Calculations on C2/m In2Si2O7(110) on P21/c ZrO2(110) with r²SCAN+rVV10 yield an interface separation energy of 1.82 J m⁻², a shortest interfacial contact distance of 2.09 Å and a dipole potential step across the interface of 1.13 eV.
With r²SCAN+rVV10 with HSE06 band edges, we obtain for La2Si2O7(100)/BaTe2(100) a valence-band edge of La2Si2O7 above that of BaTe2 of -2.71 eV and a conduction-band edge of La2Si2O7 above that of BaTe2 of 3.16 eV.
Calculations on Ca2Sn(100)/BaTe(100) with r²SCAN+rVV10 with HSE06 band edges yield a valence-band edge of Ca2Sn above that of BaTe of 1.51 eV and a conduction-band edge of Ca2Sn above that of BaTe of -0.159 eV.
With r²SCAN+rVV10 with HSE06 band edges, we obtain for NbAs(101)/LaYO3(001) (remark: this method failed a lab check: a barrier's change between two metals on one substrate) an E_c − E_F at the interface of 2.66 eV and an E_F − E_v at the interface of 3.69 eV.